Simulation summary

With r2SCAN, we obtain for MoZrSi (Pnma) an atomic volume of 17 Å³ per atom.
Calculations on GaCoMn2 (P4mm) (on the lattice of Mn2CoAl) with SCAN yield a DOS within ~0.2 eV of E_F of 0.557 states/eV per atom, a mean carrier speed at the Fermi energy of 3.251 10⁵ m/s, a degree of spin polarisation around E_F of -14.62 % and a largest single-site spin moment (m_max) of 3.259 μB.
Calculations on ordered PdGe0.5Si0.5 (P4mm) with WC yield an atomic volume of 15 Å³ per atom.
Calculations on NaSbO2 (C2/c) with MACE-MPA-0+D3(BJ) (machine-learned potential) (remark: doubtful: it relaxed to a cell whose proportions differ from the given one's by over 8%) yield an E_f of -1.7 eV/atom.